According to DFT (r2SCAN), the point defect W(Nb) in Ru6Nb2B (Fm-3m) (1 in 8) has a unit cell dimension a of 7.892 Å, a mean dopant-site bond length (CN = 12) of 2.762 Å and a relative change in mean atomic volume of -0.330 %.
At the LDA+U level, VNbIn2O8 (I-4) shows a calculated band gap Eg of 2.11 eV.
At the hybrid DFT (HSE06) level, Rb3AuSn4 (Pmmn) shows an atomic volume of 40.4 Å3/atom.
According to BEEF-vdW, the point defect Ag(Zn) in Zn3Mg4O7 (R3) (1 in 6) has a total magnetic moment per cell of 0.999 Bohr magnetons and a highest spin moment of any atom of 0.357 Bohr magnetons.